NiCoAg10 in I4/mmm by DFT (PBEsol) → net magnetic moment μ 0.16 Bohr magnetons per atom
PbCaSe2 in R-3m by HSE12 → calculated band gap Eg 2.23 eV